We ran HSE06 hybrid DFT on ordered PuSb0.75P0.25 (space group Pm-3m) and found that its mean density of states in a window of roughly ±0.4 eV centred on EF is 0.416 states/eV per atom, its spin polarization ratio near the Fermi energy is 83.09 % and its largest local magnetic moment (spin contribution) is 5.014 μ_B.

We ran HSE06 hybrid DFT on Cd incorporated on the Sn sublattice in antiperovskite CSnY3 (on 1 of 8 sublattice sites) and found that its mean density of states in a window of roughly ±0.4 eV centred on EF is 0.337 states/eV per atom.

We ran HSE06 hybrid DFT on Ca2IrZn6 (space group P-3m1) and found that its mean density of states in a window of roughly ±0.4 eV centred on EF is 0.306 states/eV per atom.

We ran DFT (PBEsol) on a neutral Rh vacancy (next to 12 Rh) in AlRh7 (space group Fm-3m) (32-atom host supercell) and found that its mean density of states in a window of roughly ±0.4 eV centred on EF is 1.016 states/eV per atom.

When Se3Ta (space group P2_1/m) is calculated with OFR2, the mean density of states in a window of roughly ±0.4 eV centred on EF is 0.188 states/eV per atom.

We ran r2SCAN-L on MnFe5Co2Ni2 (space group P4mm) and found that its mean density of states in a window of roughly ±0.4 eV centred on EF is 1.023 states/eV per atom, its spin polarization ratio near the Fermi energy is -25.26 % and its largest local magnetic moment (spin contribution) is 2.603 μ_B.

We ran r2SCAN+D3(BJ) on PtS3SeTe (space group P1) and found that its mean density of states in a window of roughly ±0.4 eV centred on EF is 0.197 states/eV per atom, its Voigt–Reuss–Hill shear modulus is 17.06 GPa, its Young's modulus (Voigt–Reuss–Hill average) is 43.24 GPa and its isotropic Poisson ratio (VRH) is 0.267.

When a neutral Ta vacancy in Mo3Ta2Ti (space group P4/mmm) (24-atom host supercell) is calculated with r2SCAN meta-GGA, the mean density of states in a window of roughly ±0.4 eV centred on EF is 1.106 states/eV per atom.

We ran r2SCAN meta-GGA on Sn substituting for P (site 1 of 2) in In6P2As3Sb (space group P3m1) (1 in 6) and found that its mean density of states in a window of roughly ±0.4 eV centred on EF is 0.424 states/eV per atom.

We ran r2SCAN meta-GGA on Ba incorporated on the Sr sublattice in AgCa6RhSr2 (space group Fm-3m) (on 1 of 8 sublattice sites) and found that its mean density of states in a window of roughly ±0.4 eV centred on EF is 0.766 states/eV per atom.

When a neutral Ge vacancy (site 2 of 3) in Ca2Ir3AuGe4 (space group P-4m2) (40-atom cell) is calculated with DFT (PBEsol), the mean density of states in a window of roughly ±0.4 eV centred on EF is 0.561 states/eV per atom.

When Al3IrRu2Sc3 (space group P-62m) is calculated with DFT (PBEsol), the mean density of states in a window of roughly ±0.4 eV centred on EF is 0.648 states/eV per atom.

We ran r2SCAN+SOC on the neutral Bi self-interstitial in Bi2Pd3S2 (space group I2_13) (28-atom host supercell) and found that its mean density of states in a window of roughly ±0.4 eV centred on EF is 0.371 states/eV per atom.

We ran r2SCAN+rVV10 on SrCu7O12 (space group Im-3) and found that its mean density of states in a window of roughly ±0.4 eV centred on EF is 0.425 states/eV per atom.

We ran r2SCAN+SOC on Y5Ge3 (space group P63/mcm) and found that its mean density of states in a window of roughly ±0.4 eV centred on EF is 0.523 states/eV per atom.

When Zr2Ti3Ir (space group R-3m) is calculated with DFT (PBEsol), the mean density of states in a window of roughly ±0.4 eV centred on EF is 1.123 states/eV per atom.